CaLa4Te5 [I4/m], I substituting for Te (next to 1 Ca and 5 La), 1 in 15; PBEsol; density of states within about 0.4 eV of the Fermi energy: 0.631 states/eV per atom
Be2Zn2Te3S [No. 8]; PBEsol; directionally averaged hole effective mass (harmonic mean): 0.265 m₀; G_VRH: 30.73 GPa; polycrystalline Young's modulus (Hill): 78.53 GPa; maximum zone-centre phonon frequency ω_max of the modelled cell: 483.0 cm-1; enthalpy of mixing ΔH_mix from the R3m end members BeZnTe2 and BeZnS2: 79.10 meV/atom; VRH Poisson's ratio: 0.278
NbWS3Te [No. 25], iron on the tungsten site (Fe_W) (6-fold site), doped with 25% iron; PBEsol+DMFT; largest screened d-shell local moment in the paramagnetic phase: 0.293 μ_B; largest instantaneous d-shell magnetic moment: 1.788 μ_B
Ag2SnTiS4 (110) surface [No. 31], film thickness 10.5 Å; HISS; theoretical VBM–CBM gap: 2.5 eV
V4GaGe (101) surface [No. 123], film thickness 11.7 Å; PBEsol; density of states within about 0.2 eV of the Fermi energy: 0.979 states/eV per atom; spin polarization near EF: -1.04 %; largest atomic spin magnetic moment: 1.081 μ_B
MgTi5 [No. 187], neutral titanium vacancy (V_Ti) (site 3 of 3), Ti-rich environment, 24 atoms per supercell; PBEsol; formation energy E_f: 1.9 eV
ZrAuIn [No. 186]; PET-OMAD-S (machine-learned potential); volume per atom: 20 Å³/atom
Ag3PtAlGa [No. 6]; PBEsol; density of states within about 0.4 eV of the Fermi energy: 0.275 states/eV per atom; enthalpy of mixing ΔH_mix from the Pmc21 end members Ag4AlGa and Pt4AlGa: -45.48 meV/atom
CsAgAu2Se2 [C2/m]; LC-ωPBE; theoretical largest Eg near the Fermi energy: 6.667 eV; theoretical energy separation between the highest filled and lowest empty states: 6.667 eV
TiNbWAl (110) surface [No. 99], film thickness 9.2 Å; PBEsol+DMFT; largest screened d-shell local moment in the paramagnetic phase: 0.155 μ_B; largest instantaneous d-shell magnetic moment: 1.771 μ_B; quasiparticle mass enhancement: 1.097
SnSi2Ge3 [No. 4]; HSE06; theoretical largest Eg near the Fermi energy: 0.978 eV; theoretical energy separation between the highest filled and lowest empty states: 0.978 eV
HfVS4 [No. 164], antimony on the hafnium site (Sb_Hf), site fraction 1/6; PET-OMat-S (machine-learned potential) (remark: doubtful: it includes the strain energy of another functional's geometry); substitution energy: 4.9 eV
In2GaAlSe6 [C2/c], (001) surface, 7.9 Å film; LDA; conduction band minimum below the vacuum level: 4.5 eV
Au4Cu4Sn (001) surface [No. 87], film thickness 4.3 Å; vdW-DF2 (remark: doubtful); E_vac − EF: 5.1 eV
Cs4Cl3Br (100) surface [No. 139], film thickness 3.5 Å; r²SCAN; conduction band minimum below the vacuum level: 0.8 eV
CaY2ZrO6 [R3]; HSE06; theoretical largest Eg near the Fermi energy: 6.240 eV; theoretical energy separation between the highest filled and lowest empty states: 6.240 eV